Computed values

## polar orthorhombic (Pca21) Hf0.25Zr0.75O2 with Si on 6.25% of the cation sites, stress-free, one quasi-random Zr23Hf7Si2O64 cell, single domain, axis 1 the long one and 3 along the polarization as counted from fluorite
HSE06 results
remark: not checked against measurements; the polar phase is strongly distorted; a more distorted form of the stress-free polar phase is lower; uncertain, as one strain is very soft
piezoelectric charge constant d33: -4.8 pm/V
piezoelectric charge constant d31: -11.9 pm/V
piezoelectric charge constant d32: 0.6 pm/V
piezoelectric charge constant d15: -24.6 pm/V
piezoelectric charge constant d24: 8.9 pm/V

## polar orthorhombic (Pca21) ZrO2 with Sr on 3.12% of the cation sites and Nb on 6.25% of the cation sites, stress-free, one quasi-random Zr29Nb2SrO64 cell, single domain, axis 1 the long one and 3 along the polarization as counted from fluorite
PBEsol results
remark: not checked against measurements
piezoelectric charge constant d33: -2.5 pm/V
piezoelectric charge constant d31: -3.3 pm/V
piezoelectric charge constant d32: -3.0 pm/V
piezoelectric charge constant d15: -3.1 pm/V
piezoelectric charge constant d24: 11.0 pm/V
effective thin-film piezoelectric constant d33,f, clamped in plane, along c: -4.57 pm/V

## wurtzite ZnO with scandium substituted on 8.33% of cation sites and a compensating cation-vacancy concentration of 4.17% of cation sites, fully relaxed, single Zn42Sc4O48 SQS, single domain
r2SCAN+rVV10 results
remark: this method missed its lab check; functionals disagree widely
piezoelectric charge constant d33: 24.4 pm/V
effective thin-film piezoelectric constant d33,f, clamped in plane, along c: 11.76 pm/V

## polar orthorhombic (Pca21) Hf0.75Zr0.25O2 with Al on 6.25% of the cation sites and compensating vacancies on 1.56% of the O sites, zero stress, single Hf23Zr7Al2O63 SQS, single domain, axis 1 ∥ long axis, axis 3 ∥ P (fluorite reference)
r2SCAN+rVV10 results
remark: not checked against measurements
piezoelectric charge constant d33: -2.1 pm/V
piezoelectric charge constant d31: -4.8 pm/V
piezoelectric charge constant d32: -2.1 pm/V
piezoelectric charge constant d15: -6.3 pm/V
piezoelectric charge constant d24: 12.2 pm/V
effective thin-film piezoelectric constant d33,f, clamped in plane, along c: -3.88 pm/V

## Ga/P co-substituted Pca2₁ Hf0.5Zr0.5O2 (Ga on 3.12% of cation sites, P on 3.12% of cation sites), zero stress, single Hf15Zr15GaPO64 SQS, single domain, axis 1 ∥ long axis, axis 3 ∥ P (fluorite reference)
r²SCAN results
remark: not checked against measurements
piezoelectric charge constant d33: -1.5 pm/V
piezoelectric charge constant d31: -7.0 pm/V
piezoelectric charge constant d32: -2.9 pm/V
piezoelectric charge constant d15: -5.1 pm/V
piezoelectric charge constant d24: 8.7 pm/V
effective thin-film piezoelectric constant d33,f, clamped in plane, along c: -4.24 pm/V

## wurtzite-structure ZnS with 50% of its cation sites occupied by Mg, fully relaxed, single Zn24Mg24S48 SQS, single domain
HSE06 results
remark: not checked against measurements
piezoelectric charge constant d33: 5.9 pm/V
piezoelectric charge constant d31: -2.9 pm/V
piezoelectric charge constant d15: -6.6 pm/V
effective thin-film piezoelectric constant d33,f, clamped in plane, along c: 3.60 pm/V